DFT results

Fe$_{2}$Co$_{3}$Pd (P4mm); SevenNet-0 (machine-learned potential) (remark: doubtful: it relaxed to a cell whose proportions differ from the given one's by over 8%; without LO-TO splitting); highest optical phonon frequency at Γ 241 cm⁻¹
Al$_{2}$Zr$_{2}$Zn (I4/mmm); PET-MAD-S 1.6 (machine-learned potential) (remark: without LO-TO splitting); highest optical phonon frequency at Γ 321 cm⁻¹
hexagonal MgB$_{2}$, +4.5% shear deformation between [1-100] and [11-20]; DFT-PBEsol (remark: without LO-TO splitting); highest optical phonon frequency at Γ 691 cm⁻¹
PtCu (Pm-3m); hybrid DFT (HSE06) (remark: without LO-TO splitting); highest optical phonon frequency at Γ 213 cm⁻¹
BiSbTe2S (P2/m); rVV10 (remark: without LO-TO splitting); highest optical phonon frequency at Γ 192 cm⁻¹
Ta3NbC2N2 (Pmm2); PET-OMat-S (machine-learned potential) (remark: without LO-TO splitting); highest optical phonon frequency at Γ 595 cm⁻¹
cubic perovskite RbMgCl$_{3}$, under biaxial strain of +1% in the (110) plane, other dimensions fixed; WC (remark: without LO-TO splitting); highest optical phonon frequency at Γ 280 cm⁻¹
Th$_{2}$N$_{2}$Se (P-3m1), +2% uniaxial strain parallel to [1-100]; DFT (r2SCAN) (remark: without LO-TO splitting); highest optical phonon frequency at Γ 495 cm⁻¹
Hf2TiSiC4 (P3m1); DFT-PBEsol (remark: without LO-TO splitting); highest optical phonon frequency at Γ 760 cm⁻¹
CuCd$_{2}$InSe$_{4}$ (Cm), under biaxial strain of +2% in the (010) plane, other dimensions fixed; SevenNet-0 (machine-learned potential) (remark: without LO-TO splitting); highest optical phonon frequency at Γ 175 cm⁻¹
NaTlSe$_{2}$ (R3m); DFT-PBEsol (remark: without LO-TO splitting); highest optical phonon frequency at Γ 164 cm⁻¹
In5GaAs2Sb4 (C2), +3% biaxial strain in the (001) plane; DFT-PBEsol (remark: without LO-TO splitting); highest optical phonon frequency at Γ 204 cm⁻¹
BeCdSi2As4 (I-4); DFT (r2SCAN) (remark: without LO-TO splitting); highest optical phonon frequency at Γ 472 cm⁻¹
MgTa$_{2}$Se$_{6}$ (Imm2); DFT-PBEsol (remark: without LO-TO splitting); highest optical phonon frequency at Γ 282 cm⁻¹
ordered BaSi$_{0.5}$Ge$_{0.5}$ (Amm2); DFT-PBEsol (remark: without LO-TO splitting); highest optical phonon frequency at Γ 272 cm⁻¹
CdMg2ZnSeTe3 (Amm2); DFT (r2SCAN) (remark: without LO-TO splitting); highest optical phonon frequency at Γ 279 cm⁻¹
Cs$_{2}$AgAuTe$_{2}$ (P-6m2), -0.5% uniaxial strain parallel to [0001]; BEEF-vdW (remark: without LO-TO splitting); highest optical phonon frequency at Γ 116 cm⁻¹
HfTa$_{2}$Al$_{4}$ (I4/mmm); DFT-PBEsol (remark: without LO-TO splitting); highest optical phonon frequency at Γ 437 cm⁻¹
Hg$_{3}$STe$_{2}$ (P3m1); DFT (r2SCAN) (remark: without LO-TO splitting); highest optical phonon frequency at Γ 237 cm⁻¹
InGa5P3Sb3 (P3m1), on the lattice of InAl5P3Sb3; hybrid DFT (HSE06) (remark: without LO-TO splitting); highest optical phonon frequency at Γ 360 cm⁻¹
K4Cu4SeS3 (Imm2), +1.2% biaxial strain in the (010) plane; DFT-PBEsol (remark: without LO-TO splitting); highest optical phonon frequency at Γ 305 cm⁻¹
C40 TaGe$_{2}$; DFT (r2SCAN) (remark: without LO-TO splitting); highest optical phonon frequency at Γ 250 cm⁻¹
Zn$_{2}$SnSiN$_{4}$ (I-4), biaxially strained by +1% in the (001) plane; r²SCAN+D3(BJ) (remark: without LO-TO splitting); highest optical phonon frequency at Γ 800 cm⁻¹
Zr8Pt2AgAu (I4/mmm), -2.4% biaxial strain in the (100) plane, other dimensions held; EAM (force field) (remark: without LO-TO splitting); highest optical phonon frequency at Γ 207 cm⁻¹
SrZnOTe (P6$_{3}$mc), biaxially strained by +1.5% in the (10-10) plane; DFT-PBEsol (remark: without LO-TO splitting); highest optical phonon frequency at Γ 562 cm⁻¹
β-HfMo2O8 (C2/c), +2% biaxial strain in the (001) plane, other dimensions held; DFT (r2SCAN) (remark: without LO-TO splitting); highest optical phonon frequency at Γ 1024 cm⁻¹
Co$_{4}$P$_{4}$SeS$_{3}$ (R3), biaxially strained by -1.2% in the (10-10) plane; DFT (r2SCAN) (remark: without LO-TO splitting); highest optical phonon frequency at Γ 481 cm⁻¹
F (I4/m), at 2 GPa; HSE06+D3(BJ) (remark: without LO-TO splitting); highest optical phonon frequency at Γ 1102 cm⁻¹
AlB2-type ScB$_{2}$, biaxially strained by +0.8% in the (0001) plane; DFT (LDA) (remark: without LO-TO splitting); highest optical phonon frequency at Γ 762 cm⁻¹
CdBi$_{3}$N (Pm-3m); optB88-vdW (remark: without LO-TO splitting); highest optical phonon frequency at Γ 71 cm⁻¹
GaAl$_{2}$NP$_{2}$ (Imm2), under 3 GPa; DFT (r2SCAN) (remark: without LO-TO splitting); highest optical phonon frequency at Γ 728 cm⁻¹
SnTe$_{2}$ (P-3m1); BEEF-vdW (remark: without LO-TO splitting); highest optical phonon frequency at Γ 133 cm⁻¹